Computed values

Crystal, Space group, System, Functional, Cleaving energy [J/m^2]
CdSn3O4, #38, "2D sheet, 1-layer", DFT-LDA, 0.56